First-principles data

At the HSE06 on r2SCAN geometries level, an O atom (bonded to 2 In and 1 Ga; 3.44 Å from the defect) at an O vacancy holding two H (charge +2; as one H on metal and a hydroxyl; the missing O was bonded to 3 Ga; nearest metals Ga at 1.8 Å, Ga at 2.1 Å, Ga at 2.1 Å, Ga at 3.1 Å and Ga at 3.6 Å) in amorphous In-Ga oxide (In:Ga = 1:5) (remark: such values missed their lab check; a learned potential made the glass) shows a C_Q (e²qQ/h) of ¹⁷O of 5.89 MHz. According to HSE06 on r2SCAN geometries, an O atom (bonded to 2 Ga and 1 Zn; 3.55 Å from the defect) at interstitial H (charge -1; as a hydroxyl; nearest metals Zn at 2.2 Å, Ga at 2.5 Å, Zn at 2.5 Å, Zn at 2.7 Å and Ga at 3.0 Å) in amorphous Ga-Zn oxide (Ga:Zn = 1:1) (remark: such values missed their lab check; a learned potential made the glass; metals trap two of the electrons) has a C_Q (e²qQ/h) of ¹⁷O of 5.62 MHz. According to HSE06 on r2SCAN geometries, an O atom (bonded to 3 Ga; 3.60 Å from the defect) at an O vacancy (charge +2; the missing O was bonded to 2 Ga and 1 Zn; nearest metals Ga at 2.3 Å, Zn at 2.4 Å, Ga at 2.6 Å, Ga at 3.5 Å and Ga at 3.6 Å) in amorphous InGaZnO_x (In/Ga/Zn molar ratio 1/4/1) (remark: such values missed their lab check; a learned potential made the glass) has a C_Q (e²qQ/h) of ¹⁷O of 5.90 MHz. According to HSE06 on r2SCAN geometries, an O atom (bonded to 2 In and 2 Ga; 2.63 Å from the defect) at an O vacancy holding one H (charge -1; as H on metal; the missing O was bonded to 2 In and 1 Ga; nearest metals Ga at 1.8 Å, In at 2.0 Å, In at 2.4 Å, In at 3.4 Å and In at 3.5 Å) in amorphous indium-gallium oxide (2:1 In:Ga) (remark: such values missed their lab check; a learned potential made the glass; it may ionize in a larger cell; metals trap two of the electrons, and in HSE06 such forms are almost never as stable as charge +1; includes a lasting rearrangement of the glass) has a C_Q (e²qQ/h) of ¹⁷O of 1.87 MHz. According to r2SCAN meta-GGA, an O atom (bonded to 2 Ga and 1 Zn; 3.80 Å from the defect) at interstitial H (charge +1; as a hydroxyl; nearest metals Ga at 2.4 Å, Zn at 2.5 Å, Ga at 3.0 Å, Ga at 3.1 Å and Ga at 3.2 Å) in amorphous gallium-zinc oxide (5:1 Ga:Zn) (remark: such values missed their lab check; a learned potential made the glass) has a C_Q (e²qQ/h) of ¹⁷O of 5.48 MHz and an asymmetry parameter of the nuclear quadrupole interaction of 0.32. At the HSE06 on r2SCAN geometries level, an O atom (bonded to 4 In; 3.06 Å from the defect) at an O vacancy holding one H (charge -1; as H on metal; the missing O was bonded to 4 In; nearest metals In at 1.9 Å, In at 2.0 Å, In at 2.3 Å, In at 2.9 Å and Zn at 3.7 Å) in amorphous In-Zn oxide (In:Zn = 5:1) (remark: such values missed their lab check; a learned potential made the glass; it may ionize in a larger cell; metals trap two of the electrons, and in HSE06 such forms are almost never as stable as charge +1) shows a C_Q (e²qQ/h) of ¹⁷O of 2.54 MHz. According to r2SCAN meta-GGA, an O atom (bonded to 1 Ga and 3 Zn; 3.30 Å from the defect) at an O vacancy (charge +2; the missing O was bonded to 2 Ga and 1 Zn; nearest metals Ga at 1.7 Å, Ga at 2.3 Å, Zn at 2.5 Å, Ga at 3.4 Å and Zn at 3.7 Å) in amorphous InGaZnO_x (In/Ga/Zn molar ratio 2/3/1) (remark: such values missed their lab check; a learned potential made the glass; includes a lasting rearrangement of the glass; the sign means little, as η is near 1) has a C_Q (e²qQ/h) of ¹⁷O of -2.03 MHz and an asymmetry parameter of the nuclear quadrupole interaction of 0.91. According to LAK on r2SCAN geometries, an O atom (bonded to 2 In and 1 Ga; 3.05 Å from the defect) at an O vacancy (charge 0; the missing O was bonded to 1 In and 2 Ga; nearest metals Ga at 1.5 Å, In at 1.6 Å, Ga at 2.6 Å, Ga at 3.3 Å and In at 3.4 Å) in amorphous indium-gallium oxide (1:1 In:Ga) (remark: such values missed their lab check; a learned potential made the glass) has a C_Q (e²qQ/h) of ¹⁷O of 4.62 MHz. According to r2SCAN meta-GGA, an O atom (bonded to 1 In, 1 Ga and 1 Zn at 1.83 to 2.12 Å) in amorphous InGaZnO_x (In/Ga/Zn molar ratio 3/2/1) (defect-free, quenched sample 4) (remark: such values missed their lab check; a learned potential made the glass) has a C_Q (e²qQ/h) of ¹⁷O of 5.93 MHz and an asymmetry parameter of the nuclear quadrupole interaction of 0.45. According to HSE06 on r2SCAN geometries, an O atom (bonded to 1 In and 2 Ga; to 1 In and 1 Ga without the defect; 2.64 Å from the defect) at interstitial H (charge -1; as H on metal; nearest metals Ga at 1.5 Å, Ga at 2.5 Å, Ga at 3.0 Å, Ga at 3.1 Å and Ga at 3.3 Å) in amorphous In-Ga oxide (In:Ga = 1:2) (remark: such values missed their lab check; a learned potential made the glass; usually not the lowest form at this charge) has a C_Q (e²qQ/h) of ¹⁷O of 5.72 MHz. At the r2SCAN meta-GGA level, an O atom (bonded to 2 In and 2 Zn; 3.46 Å from the defect) at interstitial H (charge +1; as a hydroxyl; nearest metals Zn at 2.5 Å, Zn at 2.5 Å, Zn at 2.7 Å, Zn at 2.7 Å and In at 2.8 Å) in amorphous indium-zinc oxide (1:2 In:Zn) (remark: such values missed their lab check; a learned potential made the glass) shows a C_Q (e²qQ/h) of ¹⁷O of 1.73 MHz and an asymmetry parameter of the nuclear quadrupole interaction of 0.36. According to r2SCAN meta-GGA, an O atom (bonded to 1 Ga and 3 Zn at 1.86 to 2.05 Å) in amorphous InGaZnO_x (In/Ga/Zn molar ratio 1/1/4) (defect-free, quenched sample 5) (remark: such values missed their lab check; a learned potential made the glass) has a C_Q (e²qQ/h) of ¹⁷O of -2.41 MHz and an asymmetry parameter of the nuclear quadrupole interaction of 0.36.